formula	space group	system	method	remark	workfunction [eV]
tetragonal Nb2MnPd(110) surface	P4/mmm	4.1 Å film	DFT-PBEsol	-	4.4
monoclinic Zr6B2CS3(100) surface	C2/m	22.5 Å film	r2SCAN+SOC	-	3.6
OsO2Cl2	-	iodine atom occupying a chlorine lattice site (I_{Cl}) in a sheet, 1 in 8	DFT (r2SCAN)	doubtful: the cells may be in different spin or electronic states, so their differences needn't come from the stated change	7.2
Ti2Pd	-	(101) film, about 12 Å thick, with Bi for the outermost Ti	DFT (r2SCAN)	-	4.4
Nb3WSe8	-	neutral missing niobium atom (v_{Nb}) (site 1 of 3) in a sheet, 36-atom cell	hybrid DFT (HSE06)	-	5.6
hexagonal IrCo2Ni(11-20) surface	P-6m2	7.8 Å film	DFT (r2SCAN)	-	4.5
Zr2VS4Te2	-	P substituting for Te (next to 2 V and 1 Zr) in a sheet, 1 in 6	hybrid DFT (HSE06)	doubtful: the k-mesh, or the interpolation on it, may be too coarse	5.8
orthorhombic Ni3Al2(100) surface	Fdd2	4.2 Å film	r2SCAN+rVV10	-	4.8
SrMgAgSn2	I-4m2	(100) surface, 9.2 Å film	DFT (r2SCAN)	doubtful	3.6
Nb5In2	C2/m	(100) surface, 14.9 Å film	r2SCAN+SOC	-	3.7
monoclinic Pt3Pd2Ga(010) surface	C2/m	4.2 Å film	DFT-PBEsol	-	5.1
rhombohedral Ti2VMoC4(11-20) surface	R3m	6.0 Å film	hybrid DFT (HSE06)	-	4.0
RhZn	Pm-3m	(110) surface, 14.7 Å film	hybrid DFT (HSE06)	-	4.8
trigonal Ca2Cu4SiGe(10-10) surface	P-3m1	7.1 Å film	DFT-PBEsol	-	3.5
rhombohedral Cu3Si2(0001) surface	R-3m	9.8 Å film	N12	-	4.6
Ni3Te2Se4	C2/m	(110) surface, 14.4 Å film	HSEsol	-	5.5
Mn2AlSi	P4/mmm	(110) surface, 8.1 Å film	MS-PBEl	-	4.6
tetragonal Zr4NiBi2(101) surface	I4/mcm	4.6 Å film	DFT-PBEsol	-	3.9
hexagonal FePt2(10-10) surface	P-62m	6.4 Å film	DFT-PBEsol	-	5.2
hexagonal MgGa2(0001) surface	P63/mmc	3.4 Å film	HISS	-	4.2
tetragonal NiAuSn4(101) surface	P4/mmm	7.4 Å film	hybrid DFT (HSE06)	-	4.2
ScPd6Ga2	C2/m	(100) surface, 7.6 Å film	hybrid DFT (HSE06)	-	4.7
tetragonal Pt4Cu5(001) surface	I4/mmm	3.8 Å film	WC	-	5.1
tetragonal TiPtAu(110) surface	I4mm	7.1 Å film	r2SCAN+SOC	-	4.8
CuIn3	P21/m	(110) surface, 3.5 Å film	optPBE-vdW	-	4.1
Nb3Mo2Ru	Cmmm	(010) surface, 13.5 Å film	HISS	-	4.3
tetragonal CoNi5(101) surface	P4/mmm	11.9 Å film	DFT-PBEsol	-	4.8
hexagonal Ca3Ag3As2Sb(10-10) surface	P-62m	18.7 Å film	DFT-PBEsol	-	2.3
Ru4CuAl5	-	(110) film, about 9 Å thick ({310} on the underlying cubic axes), with Ni for the outermost Ru	HSE12s	-	4.2
trigonal AuIn2SnBi(11-20) surface	P3m1	4.5 Å film	DFT-PBEsol	doubtful	4.1
Ti2Fe	I4/mmm	(110) surface, 8.3 Å film	rMS-RPBEl	-	3.9
tetragonal TiNbWAl(110) surface	P4mm	6.9 Å film	rev-vdW-DF2	-	4.9